## Ta₃MoSeS₇ (R3m, No. 160)
r2SCAN+rVV10 results
mean Bader basin volume (Ta): 12.5 Å³
mean Bader basin volume (Mo): 13.4 Å³
mean Bader basin volume (Se): 23.8 Å³
mean Bader basin volume (S): 22.8 Å³

## Y₂Mg₂Ru (I4/mmm, No. 139)
r2SCAN results
reflectance (450 nm): 58 %
reflectance (550 nm): 59 %
reflectance (633 nm): 60 %
reflectance (650 nm): 61 %

## BaFeN2 (Cmce)
r2SCAN shifted to the HSE06 gap results
refractive index at 589 nm (along a): 3.29
refractive index at 589 nm (along b): 3.20
refractive index at 589 nm (along c): 3.43

## AuGeP (R3m)
r2SCAN results
hole mass (in the ab plane): 0.40 m_e
hole mass (along c): 0.26 m_e

## NiP₃O₉ (P-1, No. 2)
r2SCAN+U results
electrons per atom (filled shells, Ni 3d): 8.1
band centre from the valence band top (filled shells, Ni 3d): -2.06 eV
electrons per atom (filled shells, P 3p): 1.1
band centre from the valence band top (filled shells, P 3p): -5.94 eV
electrons per atom (filled shells, O 2p): 5.0
band centre from the valence band top (filled shells, O 2p): -3.22 eV

## Ti4C2SbP (P-6m2)
r2SCAN results
nearest neighbours (Ti–C): 2.15 Å
nearest neighbours (Ti–P): 2.50 Å
nearest neighbours (Ti–Sb): 2.89 Å

## Cu₅InGe (P4/mmm, No. 123)
r2SCAN results
mean Bader basin volume (Cu): 13.4 Å³
mean Bader basin volume (In): 17.0 Å³
mean Bader basin volume (Ge): 15.6 Å³

## InAlTe₂ (I4/mcm, No. 140)
r2SCAN+rVV10 results
density: 5.44 g/cm³

## BaSrGa₄O₈ (P-31m, No. 162)
r2SCAN results
field gradient Vzz (Ba): -0.61 ×10²¹ V/m²
field gradient's asymmetry (Ba): 0.00
quadrupole coupling size (Ba): 3.48 MHz
highest NQR line (Ba): 1.74 MHz
field gradient Vzz (Sr): -7.98 ×10²¹ V/m²
field gradient's asymmetry (Sr): 0.00

## PbMnO₃ (C2/c, No. 15)
r2SCAN+U results
electron effective mass: 6.60 m_e

## C₂H₁₂Cl₄N₄O₂OsS₂ (P-4, No. 81)
r2SCAN+rVV10 results
mean Bader basin volume (Cl): 29.5 Å³

## CsBaCr₃F₁₂ (C2/c, No. 15)
r2SCAN+U results
field gradient Vzz (Cs): 3.40 ×10²¹ V/m²
field gradient's asymmetry (Cs): 0.58
quadrupole coupling size (Cs): 0.282 MHz
highest NQR line (Cs): 0.058 MHz
field gradient Vzz (Ba): -10.7 ×10²¹ V/m²
field gradient's asymmetry (Ba): 0.27